We ran DFT-PBE on a 2D slab of ordered TiS$_{1.5}$Se$_{0.5}$ and found that its energy of formation is -1.3 eV per atom.
When Ca3PSb in Pmm2 (-2.25% biaxial strain in the (010) plane) is calculated with DFT-PBEsol, the lowest optical phonon at the zone centre (negative if imaginary) is 57.07 cm⁻¹.
We ran rev-vdW-DF2 on MoZrS$_4$ in P-6m2, #187 and found that its volume is 20 Å³ per atom.
When Rb4TiSe4 in P-43m is calculated with DFT (LDA), the bulk modulus is 20 GPa.
When Al$_3$PAs$_2$ in I-4m2, #119 is calculated with optB88-vdW, the volume is 23 Å³ per atom.
We ran mBJ on Hf$_3$Si$_3$N$_8$ in R3, #146 and found that its hole mass (harmonic mean over directions) is 2.093 m_e.
When NbBiC$_2$ in P6$_3$mc, #186 is calculated with PBE+D3(BJ) (remark: without LO-TO splitting), the top optical phonon is 720 cm⁻¹.
We ran DFT-PBE on ordered Ga$_{0.75}$Al$_{0.25}$N in Cm, #8 ((001) biaxial strain, ε = +2%) and found that its longest distance from Al to its first shell of neighbours is 1.944 Å and its strain normal to the (001) plane is -1.395 %.